Ga4AlSb3As2 (Imm2); AM05 (remark: doubtful: the gap is so narrow that the bands may be crossed or inverted); calculated band gap 0.1 eV
Mg2Cd3S4Se (Imm2), +1.5% biaxial strain in the (001) plane, other dimensions held; mBJ; calculated band gap 2.9 eV
tetragonal CuNb₂ (P4/nmm, no. 129); HSEsol; calculated band gap 0.0 eV
tetragonal strontium difluoride (P4₂/mnm, no. 136); HSE06; calculated band gap 8.4 eV
B2 TiRh (Pm-3m); HSE06; calculated band gap 0.0 eV; vs experiment: TiRh (phase not stated): band gap = 0 eV (a metal, no gap)
rhombohedral tellurium disulfide (R3̄m, no. 166), +3.6% uniaxial strain along [11-20], other dimensions held; r2SCAN-L (remark: doubtful: the gap is so narrow that the bands may be crossed or inverted); calculated band gap 0.1 eV
cubic Cl₆Cs₂SnSr (Fm3̄m, no. 225); r2SCAN; calculated band gap 3.9 eV
rhombohedral Mg₅S₃Se₃Zn (R3, no. 146); LDA; calculated band gap 2.2 eV
cubic Ba₂InO₆P (Fm3̄m, no. 225); r2SCAN; calculated band gap 1.2 eV
fcc copper, +2% uniaxial strain along [110]; HISS; calculated band gap 0.0 eV; vs experiment: unstrained Cu (Fm-3m): band gap = 0 eV (a metal, no gap)
monoclinic Pt₂S₂Se₃SnTe (Cm, no. 8); HISS+SOC; calculated band gap 0.9 eV
monoclinic AcAs₄Cs₂LaLi₄ (C2/m, no. 12); PBEsol; calculated band gap 1.0 eV
trigonal FePtRe (P3m1, no. 156); PBEsol (remark: not the ground state); calculated band gap 0.0 eV
tetragonal IrW (P4/mmm, no. 123); HSE06; calculated band gap 0.0 eV
orthorhombic Al₂As₄BGa (Amm2, no. 38), on the lattice of GaAl2BP4; r2SCAN; calculated band gap 0.8 eV
tetragonal BeCu₂S₄Sn (I4̄2m, no. 121); HSE06; calculated band gap 1.3 eV